TiAg<sub>2</sub> in No. 63 by AM05 (remark: not the ground state; doubtful: it includes the strain energy of another functional's geometry) -> relative energy vs. the P4/nmm polymorph 52.23 meV per atom
WAl in Fd-3m by HSE (remark: doubtful: it includes the strain energy of another functional's geometry) -> relative energy vs. the P4/nmm polymorph 67.10 meV per atom